Simulation summary

* AlN(10-10), with one NH2 on each top Al and one H on each top N, gain peak (mostly the N-H stretch of weakly hydrogen-bonded NH bonded to three Al) in the infrared difference spectrum (after less before, reacting groups only, field normal to the surface, 20 cm-1 line width) of the step N-H* + HfCl4 → N-HfCl3* + HCl, 0.9 nm² cell: r²SCAN+rVV10 (remark: not checked against measurements; noisy force constants; the product may have lower forms) per-cell gain in infrared absorption intensity, given as that of one equally tall line 32 km/mol
* Si0.5Ge0.5(100)-(2×1) at 1 ML H coverage (one H on each dimer atom), gain peak (mostly the Ge-H stretch of GeH bonded to Ge and two Si) in the infrared difference spectrum (after less before, reacting groups only, field normal to the surface, 20 cm-1 line width) of the step Si-H* + HfCl4 → Si-HfCl3* + HCl, 1.2 nm² supercell: r²SCAN+rVV10 (remark: not checked against measurements; this method's intensities are noisy on Si and Ge, and weak ones by twofold or more; one random arrangement of the alloy; the product may have lower forms) per-cell gain in infrared absorption intensity, given as that of one equally tall line 12 km/mol
* amorphous SiO2 with 4.1 OH/nm², gain peak (mostly the antisymmetric deformation of CH3 bonded to N) in the infrared difference spectrum (after less before, reacting groups only, field normal to the surface, 20 cm-1 line width) of the step O-H* + SiMe3(NMe2) → O-SiMe2(NMe2)* + CH4, 1.5 nm² supercell: r²SCAN+rVV10 (remark: not checked against measurements; one small patch, and a learned potential made the glass; noisy force constants; the product may have lower forms) per-cell gain in infrared absorption intensity, given as that of one equally tall line 7.3 km/mol
* β-Si3N4(0001) (NH2: 6.0 nm⁻², NH: 6.0 nm⁻²), gain peak (mostly the antisymmetric deformation of CH3 bonded to N) in the infrared difference spectrum (after less before, reacting groups only, field normal to the surface, 20 cm-1 line width) of the step N-H* + HfCp(NMe2)3 → N-Hf(C5H5)(NMe2)2* + HNMe2, 1.5 nm² supercell: r²SCAN+rVV10 (remark: not checked against measurements; the product may have lower forms) per-cell gain in infrared absorption intensity, given as that of one equally tall line 14 km/mol
* otherwise H-covered Si(001)-2×1, gain peak (mostly the antisymmetric Ge-H stretch of GeH3 bonded to Ge) in the infrared difference spectrum (after less before, reacting groups only, field normal to the surface, 20 cm-1 line width) of the step Ge2H6(g) → GeH3* + GeH3* (at neighbouring atoms of two dimers in one row (bare Ge and bare Ge)), 2.4 nm² cell: r²SCAN+rVV10 (remark: not checked against measurements; this method's intensities are noisy on Si and Ge, and weak ones by twofold or more; the product may have lower forms) per-cell gain in infrared absorption intensity, given as that of one equally tall line 28 km/mol
* Ge(100)-(2×1):H with one H bonded to each Ge of every dimer, gain peak (mostly the umbrella of CH3 bonded to N) in the infrared difference spectrum (after less before, reacting groups only, field normal to the surface, 20 cm-1 line width) of the step Ge-H* + Hf(NMe2)4 → Ge-Hf(NMe2)3* + HNMe2, 1.3 nm² supercell: r²SCAN+rVV10 (remark: not checked against measurements; this method's intensities are noisy on Si and Ge, and weak ones by twofold or more; the product may have lower forms) per-cell gain in infrared absorption intensity, given as that of one equally tall line 12 km/mol
* bare Ru(0001) surface, gain peak (mostly the bend of CH bonded to two C and Ru) in the infrared difference spectrum (after less before, reacting groups only, field normal to the surface, 20 cm-1 line width) of the step aniline → NHPh* + H* (aniline dissociates at a bond to H), 1.0 nm² supercell: r²SCAN+rVV10 (remark: not checked against measurements; the product may have lower forms) per-cell gain in infrared absorption intensity, given as that of one equally tall line 1.3 km/mol
* 4H-SiC(11-20) slab with H atoms on the remaining surface sites, gain peak (mostly the Si-H stretch of SiH bonded to three C; the lower in wavenumber of 2 such) in the infrared difference spectrum (after less before, reacting groups only, field normal to the surface, 20 cm-1 line width) of the step SiH4(g) → SiH3* + H* (at two bonded surface atoms (bare Si and bare C)), 1.1 nm² supercell: r²SCAN+rVV10 (remark: not checked against measurements; the product may have lower forms) per-cell gain in infrared absorption intensity, given as that of one equally tall line 5.1 km/mol
* bare Cu(111) surface, gain peak (mostly the bend of CH bonded to two C; the lower in wavenumber of 2 such) in the infrared difference spectrum (after less before, reacting groups only, field normal to the surface, 20 cm-1 line width) of the step aniline → NHPh* + H* (aniline dissociates at a bond to H), 0.9 nm² supercell: r²SCAN+rVV10 (remark: not checked against measurements; the product may have lower forms) per-cell gain in infrared absorption intensity, given as that of one equally tall line 1.4 km/mol
* (-111) facet of monoclinic HfO2 hydroxylated to 2.3 terminal and 2.3 bridging OH sites per nm², gain peak (mostly the antisymmetric C-H stretch of CH3 bonded to N) in the infrared difference spectrum (after less before, reacting groups only, field normal to the surface, 20 cm-1 line width) of the step O-H* + SiMe2(NMe2)2 → O-SiMe2(NMe2)* + HNMe2, 1.3 nm² supercell: r²SCAN+rVV10 (remark: not checked against measurements; the product may have lower forms) per-cell gain in infrared absorption intensity, given as that of one equally tall line 8.2 km/mol
* hydroxylated α-Al2O3(0001) surface with 15.3 bridging OH groups per nm², gain peak (mostly the O-H stretch of OH bonded to two Al) in the infrared difference spectrum (after less before, reacting groups only, field normal to the surface, 20 cm-1 line width) of the step O-H* + MoOCl4 → O-MoOCl3* + HCl, 1.4 nm² supercell: r²SCAN+rVV10 (remark: not checked against measurements; the product may have lower forms) per-cell gain in infrared absorption intensity, given as that of one equally tall line 11 km/mol
* hydroxylated wurtzite ZnO(0001), with 5.6 bridging OH per nm², gain peak (mostly the O-H stretch of OH bonded to three Zn) in the infrared difference spectrum (after less before, reacting groups only, field normal to the surface, 20 cm-1 line width) of the step O-H* + MoO2Cl2 → O-MoO2Cl* + HCl, 1.1 nm² cell: r²SCAN+rVV10 (remark: not checked against measurements; the slab has an unscreened polarization field; the product may have lower forms) per-cell gain in infrared absorption intensity, given as that of one equally tall line 9.1 km/mol